DFT results

Task: estimate the DFT (r2SCAN) result for triclinic Mn2Al13 [No. 2].
Answer: density 3.27 g/cm3, energy above the convex hull of competing phases 62 meV per atom, cohesive energy E_c 3.61 eV/atom and density of states at the Fermi level 0.37 per eV per atom

Task: estimate the r2SCAN+rVV10 result for orthorhombic BiAl3Te3 [No. 20].
Answer: density 5.01 g/cm3, energy above the convex hull of competing phases 18 meV per atom and cohesive energy E_c 3.40 eV/atom

Task: estimate the DFT (r2SCAN) result for Cu3Os4O12 [Im-3].
Answer: density 9.42 g/cm3, energy above the convex hull of competing phases 29 meV per atom, cohesive energy E_c 5.09 eV/atom and density of states at the Fermi level 0.44 per eV per atom

Task: estimate the r2SCAN+rVV10 result for triclinic HfTaMoSe6 [No. 2].
Answer: density 7.46 g/cm3, energy above the convex hull of competing phases 74 meV per atom and cohesive energy E_c 5.15 eV/atom

Task: estimate the DFT (r2SCAN) result for tetragonal rubidium hexafluorogermanate [No. 136].
Answer: density 2.90 g/cm3, energy above the convex hull of competing phases 56 meV per atom and cohesive energy E_c 4.13 eV/atom

Q: What does r2SCAN+rVV10 give for tetragonal nickel monosulfide [No. 131] (without spin polarization)?
A: The density is 4.88 g/cm3, the cohesive energy E_c is 4.44 eV/atom and the density of states at the Fermi level is 0.10 per eV per atom.
Experiment gives NiS (millerite, R3m) a cohesive energy of 4.12 eV per atom. Experiment gives NiS (phase not stated) a density of 5.6 g/cm³.

Q: What does DFT (r2SCAN) give for tetragonal Ti3CrC [No. 123]?
A: The density is 5.04 g/cm3, the energy above the convex hull of competing phases is 96 meV per atom, the cohesive energy E_c is 5.39 eV/atom and the density of states at the Fermi level is 0.69 per eV per atom.

Q: What does r2SCAN+rVV10 give for rhombohedral V3AlBi [No. 160]?
A: The density is 7.01 g/cm3, the energy above the convex hull of competing phases is 53 meV per atom, the cohesive energy E_c is 4.38 eV/atom and the density of states at the Fermi level is 0.20 per eV per atom.